| crystal | case | method | remark | result |
|---|---|---|---|---|
| hydroxylated monoclinic HfO2(-111), with 2.3 terminal OH and 2.3 bridging OH per nm² | reaction CoCp(CO)2 → Co(C5H5)(CO)* + CO (neutral ligand's displacement), 1.31 nm² cell | r2SCAN+rVV10 | not checked against measurements; a spin crossing wasn't calculated; the barrier may be largely the molecule's release from another site | overall activation energy, largest rise from any state to a later one, with desorption included 1.77 eV |
| O diffusion into the Si/Ti-terminated Ti5Si3(0001) surface | most weakly bound atom of a 4.2 atoms/nm² O adlayer (2 per cell), the rest remaining adsorbed, from its most stable subsurface site within 2.15 Å of the surface to its most stable site at a depth of 2.15–4.3 Å | rev-vdW-DF2 | not checked against measurements | Ea (overall, without ZPE) 2.13 eV; shift in activation energy due to zero-point vibrations -0.01 eV; rate prefactor ν at 300 °C 6.3e+12 s⁻¹ |
| (101) surface of α-cristobalite SiO2 with 4.9 F/nm² | ligand transfer F* + Htfac → tfac* + HF (tfac = trifluoroacetylacetonate), which hands tfac to a top Si atom (originally bonded to 3 O and 1 F), surface unit cell of 1.63 nm² | r2SCAN+rVV10 | this method missed its lab check on barriers; the product has a lower form | overall energy barrier, desorption included (largest energy rise from any state to any later state) 1.58 eV |